DFT results

compound & space group & system & experiment & functional & remark & result \\
\hline
hexagonal carborundum & P-6m2, No. 187 & - & SiC (3C, F-43m): smallest direct gap 6.0 eV (298 K) & HSE03 & - & calculated smallest direct gap 3.493 eV \\
Mo4Se4TeS3 & Cm & Sb substituting for Se (site 1 of 4), 1 in 8 & - & PBE+D3(BJ) & - & energy of substitution 1.92 eV \\
rhombohedral BiSbSTe$_2$ & R3m, No. 160 & isolated sheet, 1 layer & - & HSE06 & doubtful & E$_{vac}$ − E$_{VBM}$ 5.12 eV \\
wurtzite cadmium monosulfide & - & (10-10) surface plane, 10.7 Å film & - & PBE & doubtful: it includes the strain energy of another functional's geometry & surface energy 0.32 J m-2 \\